Calculated properties

A cadmium atom occupying an indium lattice site (Cd$_{In}$) in CuInBrI$_3$ (space group P1, no. 1) (1 out of 5) was studied in PET-OMat-S (machine-learned potential), where its substitution energy equals 0.4 eV.